Computed values

triclinic V2NiO6 (-1% uniaxial strain along [001]) was studied in GGA-PBEsol, where its largest local spin magnetic moment μ_spin equals 1.375 Bohr magnetons, its E(ε) − E(0) equals 0.495 meV/atom and its uniaxial tensile stress (negative in compression) equals -1.502 GPa. NbMnBa3O7 (Aea2) was studied in r2SCAN meta-GGA, where its largest local spin magnetic moment μ_spin equals 3.750 Bohr magnetons.